Calculated properties

Compound & Space group & Method & Remark & Magnetization M [μ_B/atom] \\
\hline
EuIF & P4/nmm & r²SCAN & the magnetic order is undecided & 2.33 \\
Cs3TaTe4 & I-43m & r²SCAN & - & 0.00 \\